DFT results

| formula | symmetry | functional | result |
|---|---|---|---|
| tetragonal TiCoPt₆ | P4/mmm, no. 123 | r2SCAN | ε2^inter(3 eV) 22; ε2^inter(5 eV) 6.1 |
| CoNi2 | C2/c | r2SCAN | elastic stiffness constant C46 -46.1 GPa |
| orthorhombic C₉H₂₀N₄ | Cmc2₁, no. 36 | r²SCAN+rVV10 | heat of formation -0.12 eV per atom |
| MnPF | P-1 | r2SCAN | pressure coefficient of the band gap dE_g/dP 5.4 meV/GPa; theoretical derivative of the band gap with respect to ln V -0.31 eV; theoretical hydrostatic deformation potential of the lowest direct gap (dE/d ln V) -0.51 eV; d ln μ/d ln V of the magnetic moment μ 0.31; incompressibility K 56.9 GPa |